Calculated properties

Q: What does r²SCAN with spin–orbit coupling give for ε-NiIn [P6/mmm] (remark: not checked against measurements)?
A: The electron-phonon coupling parameter is 0.184, the a-axis transport EPC constant is 0.201, the transport electron-phonon coupling constant λtr along c is 0.192 and the logarithmically averaged phonon energy ħω_log is 15.3 meV.

Task: estimate the RPBE result for CaZn2Al2 [I4/mmm, tetragonal] (remark: not checked against measurements).
Answer: electron-phonon coupling parameter 0.340, a-axis transport EPC constant 0.314, transport electron-phonon coupling constant λtr along c 0.350 and logarithmically averaged phonon energy ħω_log 17.6 meV

Task: estimate the RPBE result for B2 ScRu [Pm-3m] (remark: not checked against measurements).
Answer: electron-phonon coupling parameter 0.416, λtr 0.390 and logarithmically averaged phonon energy ħω_log 17.0 meV

Q: What does PBEsol give for CaCu2Ge2 [I4/mmm] (remark: not checked against measurements)?
A: The electron-phonon coupling parameter is 0.309, the a-axis transport EPC constant is 0.318, the transport electron-phonon coupling constant λtr along c is 0.304 and the logarithmically averaged phonon energy ħω_log is 13.7 meV.

Task: estimate the RPBE result for B27-titanium monoboride (remark: not checked against measurements).
Answer: electron-phonon coupling parameter 0.277, a-axis transport EPC constant 0.287, λtr along the b axis 0.345, transport electron-phonon coupling constant λtr along c 0.297 and logarithmically averaged phonon energy ħω_log 37.2 meV

Task: estimate the r2SCAN result for L21 Ni2ZnGe (remark: not checked against measurements).
Answer: electron-phonon coupling parameter 0.596, λtr 0.733 and logarithmically averaged phonon energy ħω_log 10.6 meV

Task: estimate the RPBE result for Li2IrIn [F-43m] (remark: not checked against measurements).
Answer: electron-phonon coupling parameter 0.265, λtr 0.257 and logarithmically averaged phonon energy ħω_log 10.8 meV

Task: estimate the r2SCAN result for Mg2Ni3Si Laves phase (remark: not checked against measurements).
Answer: electron-phonon coupling parameter 0.154, a-axis transport EPC constant 0.164, transport electron-phonon coupling constant λtr along c 0.175 and logarithmically averaged phonon energy ħω_log 23.2 meV

Q: What does RPBE give for YRu2Si2 [I4/mmm, tetragonal] (remark: not checked against measurements)?
A: The electron-phonon coupling parameter is 0.283, the a-axis transport EPC constant is 0.295, the transport electron-phonon coupling constant λtr along c is 0.298 and the logarithmically averaged phonon energy ħω_log is 20.1 meV.

Task: estimate the RPBE result for Au2InGa2 [P63/mmc] (remark: not checked against measurements).
Answer: electron-phonon coupling parameter 0.619, a-axis transport EPC constant 0.573, transport electron-phonon coupling constant λtr along c 0.613 and logarithmically averaged phonon energy ħω_log 7.73 meV

Task: estimate the PBEsol result for ZrCo2Si2 [I4/mmm, tetragonal] (remark: not checked against measurements).
Answer: electron-phonon coupling parameter 0.206, a-axis transport EPC constant 0.229, transport electron-phonon coupling constant λtr along c 0.214 and logarithmically averaged phonon energy ħω_log 24.7 meV

Q: What does r²SCAN with spin–orbit coupling give for L12 Mg3In [Pm-3m, cubic] (remark: not checked against measurements)?
A: The electron-phonon coupling parameter is 0.374, the λtr is 0.333 and the logarithmically averaged phonon energy ħω_log is 13.4 meV.

Task: estimate the PBEsol result for Mg2Cu [Fddd, orthorhombic] (a < b < c) (remark: not checked against measurements).
Answer: electron-phonon coupling parameter 0.185, a-axis transport EPC constant 0.175, λtr along the b axis 0.181, transport electron-phonon coupling constant λtr along c 0.173 and logarithmically averaged phonon energy ħω_log 18.5 meV

Task: estimate the RPBE result for Cu3Au-type ZrIr3 (remark: not checked against measurements).
Answer: electron-phonon coupling parameter 0.368, λtr 0.382 and logarithmically averaged phonon energy ħω_log 15.6 meV

Task: estimate the r²SCAN with spin–orbit coupling result for Y2Rh3Ge [R-3m, rhombohedral] (remark: not checked against measurements).
Answer: electron-phonon coupling parameter 0.465, a-axis transport EPC constant 0.442, transport electron-phonon coupling constant λtr along c 0.479 and logarithmically averaged phonon energy ħω_log 13.4 meV

Task: estimate the PBEsol result for YNi4B [P6/mmm] (remark: not checked against measurements).
Answer: electron-phonon coupling parameter 0.218, a-axis transport EPC constant 0.211, transport electron-phonon coupling constant λtr along c 0.216 and logarithmically averaged phonon energy ħω_log 19.5 meV